DFT results

At the DFT-r2SCAN level, Ag2SiO3 (P2_12_12_1, #19) shows a highest phonon frequency of 1032 cm-1, a highest longitudinal phonon frequency at gamma of 1032 cm-1, a mean phonon frequency of 366 cm-1, a Debye temperature of the mean phonon frequency of 702 K, a widest phonon gap of 105 cm-1 and a zero point energy of 68.1 meV/atom.

According to DFT-r2SCAN, PN2H (P2_12_12_1, #19) has a largest Pockels coefficient of 2.71 pm/V, a largest n3r of 17.1 pm/V and a largest n3r over the permittivity along the field of 2.45 pm/V.

At the DFT-r2SCAN level, Mn2FeC6N6 (P-31m, #162) shows a rms displacement at 298 K (N, c) of 0.111 Å and a rms displacement at 298 K (N, perpendicular to c) of 0.117 Å.

According to DFT-r2SCAN, α-CsHF2 has an isochoric specific heat at 298 K of 0.414 J/(g K).

At the DFT-r2SCAN level, BaB2C2 (I4/mcm) shows a rms displacement along one axis at 298 K (Ba) of 0.082 Å, a rms displacement along one axis at 298 K (B) of 0.069 Å and a rms displacement along one axis at 298 K (C) of 0.076 Å.

At the r²SCAN+U level, Fe3F8·2H2O (P-1) shows a rms displacement at 298 K (Fe, a) of 0.086 Å, a rms displacement at 298 K (Fe, b) of 0.086 Å, a rms displacement at 298 K (Fe, c) of 0.089 Å, a rms displacement at 298 K (O, a) of 0.132 Å, a rms displacement at 298 K (O, b) of 0.132 Å and a rms displacement at 298 K (O, c) of 0.137 Å.

According to HSE06 + spin-orbit coupling, CdAlSbS (R3m) has a undoped conductivity over relaxation time (600 K) of 0.00080 ×10¹⁸ per Ω m s and a undoped conductivity over relaxation time (900 K) of 0.022 ×10¹⁸ per Ω m s.

According to DFT-r2SCAN, CaRb2P2O6 (R-3m, #166) has a rms displacement along one axis at 298 K (Rb) of 0.125 Å, a rms displacement along one axis at 298 K (Ca) of 0.080 Å, a rms displacement along one axis at 298 K (P) of 0.077 Å and a rms displacement along one axis at 298 K (O) of 0.113 Å.

At the DFT-r2SCAN level, BaCaCuO3 (C2/m) (at 300 K) shows a median free path (heat carriers) of 24 nm, a median speed (heat carriers) of 2.8 km/s and a median lifetime (heat carriers) of 7.9 ps.

At the DFT-r2SCAN level, Mg2SmH7 (P4_12_12, #92) shows a powder d of 0.00 pm/V and a largest d with pump and harmonic polarised alike of 0.00 pm/V.

According to DFT-r2SCAN, BaO2 (P2_1/c, #14) has a static dielectric constant of 11.5. In the lab, BaO2 (I4/mmm) shows a static permittivity of 10.7 (298 K, at 2 MHz).

According to r²SCAN+rVV10, AlMg2AgTe4 (I-42m, #121) (at 300 K) has a frequency below which heat is carried in 100 nm grains (50%) of 36 cm-1 and a frequency below which heat is carried in 100 nm grains (90%) of 89 cm-1.